compound & space group & case & method & remark & result \\
\hline
(101) surface of α-cristobalite SiO2 with 4.9 Q³ silanols per nm² & - & reaction O-H* + SiH2(NHtBu)2 → O-SiH(NHtBu)2* + H2 (first ligand exchange), 1.63 nm² surface cell & r2SCAN+rVV10 & - & newly formed Si–O bond distance in the final state 1.63 angstrom \\
NiSiY & Pnma, orthorhombic & r²SCAN meta-GGA geometry, axes labelled c, a, b from longest to shortest & LAK + Boltzmann transport with a constant mean free path & the same calculation in r2SCAN missed its lab check; so anisotropic that a polycrystal's value can lie far from the mean & ordinary Hall coefficient R_0 at 295 K in a weak field parallel to a (negative for electron-like carriers) 4.75 ×10⁻¹⁰ m³/C; normal Hall coefficient at 295 K (low field along b, negative for n-type conduction) -1.48 ×10⁻¹⁰ m³/C; initial slope dρ_H/dB of the ordinary Hall resistivity at 295 K for B ∥ c (negative if electron-like) 3.11 ×10⁻¹⁰ m³/C; direction-averaged initial slope dρ_H/dB of the ordinary Hall resistivity at 295 K (negative if electron-like) 2.13 ×10⁻¹⁰ m³/C \\
NH2/NH-terminated a-Si3N4 (4.3 NH2 nm⁻², 4.3 NH nm⁻²) & - & surface N atom (bonded to 2 H and Si, and to Zr of the adsorbate; donating 2 H bonds to N; 0.8 Å below the adsorbate-free surface's top heavy atom) beside intact adsorbed Zr(NMe2)4, surface coverage 0.86 nm⁻² & r2SCAN ΔSCF on r2SCAN+rVV10 geometries & its lab check passed, but had no case like this; one small patch, and a learned potential made the glass; the surface is metastable, as it has a lower form; partly dissociated, with a bond stretched by over 18%; a bond of the surface opens & nitrogen 1s ionisation energy referred to the adsorbate-free surface's vacuum level after calibration against a single measured line 402.35 eV; N 1s CLS relative to the substrate component 1.33 eV; N 1s BE shift from the substrate line (initial-state part only) 0.96 eV; final-state relaxation term in BE(N 1s) − BE(substrate N 1s) 0.37 eV \\
O-site N dopant in amorphous InGaZnO (In/Ga/Zn = 1/2/1) & - & E_F = E_CBM, chemical potentials from ½N2 and ½O2, O site with bonds of 1.99 Å to Zn, 2.16 and 2.23 Å to In and 2.18 Å to Ga before substitution & DD-PBE0 & a learned potential made the glass; not checked against measurements, and a related check on crystals missed; one site in one model & charged-state formation energy (q = +1) 7.11 eV; charged-state formation energy (q = -1) 3.52 eV \\
La-doped tetragonal (P42/nmc) Hf0.5Zr0.5O2 with La on 6.25% of cation sites and compensating vacancies on 1.56% of O sites & - & epitaxial constraint: polar phase (111), biaxial strain -1%, orientation of lowest energy for this phase, 1 SQS, Hf15Zr15La2O63 & DFT-r2SCAN & the same calculation in r2SCAN+rVV10 missed its lab check; the tetragonal cell is distorted, and is tetragonal only on average & total energy difference with respect to the Pca2_1 ferroelectric film 8.8 meV per formula unit \\
tetragonal (P42/nmc) ZrO2 with Ge on 12.5% of the cation sites, with the dopants filling adjacent cation planes in turn, normal to the polar phase's a axis & - & stress-free, Zr28Ge4O64 cell & DFT-PBEsol & not checked against measurements; the tetragonal cell is distorted, and is tetragonal only on average & tr(ε_∞)/3 5.46 \\
gas-phase reaction SiCl3(CH2CH2CH3) + Si(OCH3)(OSiH3)3 → SiCl2(OCH3)(CH2CH2CH3) + SiCl(OSiH3)3 & - & second reactant: a molecular model of a methoxy group; surface modeled: silica & ωB97M-V//ωB97X-D3(BJ) & not checked against measurements & enthalpy change of the reaction at 298 K -5.9 kJ/mol; Gibbs free energy change for the reaction at 100 °C and 1 bar -6.7 kJ/mol; Gibbs free energy change for the reaction at 200 °C and 1 bar -6.8 kJ/mol; Gibbs free energy change for the reaction at 300 °C and 1 bar -6.8 kJ/mol; Gibbs free energy change for the reaction at 400 °C and 1 bar -6.8 kJ/mol \\
a-InGaZnO4 & - & In atom (with a share of the trapped electrons; neighbours O at 2.16, 2.18, 2.43 and 2.59 Å; nearest metal Ga at 2.75 Å; 1.73 Å from the defect) at an O vacancy holding one H (charge -1; as H on metal; the missing O was bonded to 1 In, 1 Ga and 1 Zn; nearest metals Ga at 1.4 Å, In at 1.7 Å, Zn at 2.2 Å, Zn at 3.3 Å and In at 3.5 Å) & LAK ΔSCF on r2SCAN geometries & not checked against measurements; a learned potential made the glass; metals trap two of the electrons, and in HSE06 such forms are almost never as stable as charge +1; without the cell's charged background, about 0.2 eV higher per unit of positive charge & indium 3d core-level binding energy minus its mean value in the film without defects -0.07 eV \\
H-passivated Si(110) & - & reaction AsH3(g) + H* → AsH2* + H2(g) (exchange with a surface group; the two bonds swap partners) at a surface Si atom, surface cell area 1.25 nm² & r2SCAN+rVV10 & not checked against measurements & transition-state energy relative to the adsorbed state 2.07 eV; ΔE_TS with reactants at infinite separation as reference 1.92 eV; barrier for the back reaction of the adsorbed products 2.31 eV; overall reaction barrier, maximum energy rise from any state to a subsequent state, including product desorption 2.07 eV \\
regular network O atom close to the interface of amorphous HfO2 on amorphous InGaZn4O7 & - & 4.0 Å into the amorphous InGaZn4O7 from interface 2, total charge +1, reaction: O-H → H on another O, sought towards the channel's middle & r2SCAN + transition-state theory with a kT/h prefactor & one path at one site in one model; not checked against measurements & log10 k_f (k_f in s⁻¹, ZPE-corrected) at 125 °C 9.6; log10 k_f (k_f in s⁻¹, ZPE-corrected) at 400 °C 11.2 \\
GaN (wurtzite), In content 33.3% of cation sites & - & (0001) film, +3% biaxial strain, one Ga32In16N48 SQS & DFT-PBEsol & the same calculation in r2SCAN+rVV10 missed its lab check & ε∞ (E ⊥ c) 7.34; optical dielectric constant along the c-axis 7.47 \\
bare W(110) & - & full inhibitor layer of 1-hexene (bound by BuCHCH2 → C6H11* + ½ H2), 1.48 nm² cell, 3.4 molecules per nm² & rev-vdW-DF2//r2SCAN+rVV10 & r2SCAN+rVV10 missed its lab check on layers' densities and losses & average reaction energy per molecule -1.52 eV; ΔE for re-adding the most weakly bound molecule to the layer -0.42 eV \\
two-atom system of uncharged Ni and Pd in free space & - & lowest-energy state found, ratio of the interatomic potential to the unscreened nuclear repulsion & scalar-relativistic r2SCAN & not checked against measurements & ratio of the interatomic potential to the unscreened nuclear Coulomb repulsion at 0.7 Å 0.0216; ratio of the interatomic potential to the unscreened nuclear Coulomb repulsion at 0.8 Å 0.0143; ratio of the interatomic potential to the unscreened nuclear Coulomb repulsion at 0.9 Å 0.00978; ratio of the interatomic potential to the unscreened nuclear Coulomb repulsion at 1 Å 0.00672; ratio of the interatomic potential to the unscreened nuclear Coulomb repulsion at 1.1 Å 0.00458; ratio of the interatomic potential to the unscreened nuclear Coulomb repulsion at 1.2 Å 0.00307 \\
HNO2(aq) ⇌ H⁺(aq) + NO2⁻(aq) & - & ligand, in any protonation state: nitrite & PBE0-D3(BJ)/SMD//B3LYP-D4 with 12 explicit outer waters & the method's mean absolute error on like measurements is 1.6 log units & pKa value at 25 °C 1.1 \\
*CH2CHCCH → *CH2CHCC + *H over Ru(10-15) & - & - & RPBE//rev-vdW-DF2 & not checked against measurements & reaction energy for separately adsorbed reactants and products -0.57 eV \\
free-standing h-BN monolayer with one hexagonal ring removed and its 6 rim atoms each terminated with one H, plus one Zr adatom & - & - & HSE06+rVV10 on r2SCAN+rVV10 geometries & not checked against measurements & out-of-plane migration barrier through the layer from the landing site 0.31 eV \\